{"formula": "an O vacancy near the interface of amorphous HfO2 on amorphous InGaZn4O7", "case": "6.6 Å into the amorphous InGaZn4O7 from interface 2, total charge 0, reaction: the O vacancy + H2 → 2 H on its cations", "xc": "RPBE", "remark": "one path at one site in one model; not checked against measurements", "forward barrier height [eV]": 0.88, "activation energy for the reverse reaction, Ea,r [eV]": 0.98, "ΔE_rxn [eV]": -0.10}
{"formula": "single Mo atom adsorbed on the Cu(100) surface at 1/4 ML I coverage", "xc": "RPBE", "remark": "the same calculation in r2SCAN+rVV10 missed its lab check on metal adatoms; the added element's arrangement is assumed", "Ead, free-atom reference (negative for exothermic adsorption) [eV]": -2.771}
{"formula": "gas-phase dissociative ionization e⁻ + AlMeI2 → AlI2⁺ + CH3 + 2 e⁻", "xc": "r2SCAN-D4//ωB97X-D3(BJ)", "remark": "not checked against measurements", "minimum energy thermochemically required for the reaction at 0 K [eV]": 10.42}
{"formula": "Nb4CuSi", "sg": "P4/mcc, #124", "case": "relaxed using the r2SCAN functional", "xc": "r2SCAN + SOC + Boltzmann transport with a constant relaxation time", "remark": "the same calculation in r2SCAN missed its lab check on Hall coefficients for a constant mean free path; the mean Hall coefficient's sign depends on the scattering that is assumed; so anisotropic that a polycrystal's value can lie far from the mean", "ordinary RH (B ∥ a, B → 0, 295 K) [×10⁻¹⁰ m³/C]": -2.86, "low-field ordinary RH (295 K, H ∥ c) [×10⁻¹⁰ m³/C]": 0.799, "295 K ordinary Hall coeff. (low field, avg. over directions, − for electrons, + for holes) [×10⁻¹⁰ m³/C]": -1.64}